At the r2SCAN meta-GGA level, Ti4CoRh (space group P4/mmm) shows an average imaginary part of the interband relative permittivity (800–2500 nm) of 40.

According to r2SCAN meta-GGA, LaRh2Si2 (space group I4/mmm) has an average imaginary part of the interband relative permittivity (800–2500 nm) of 27.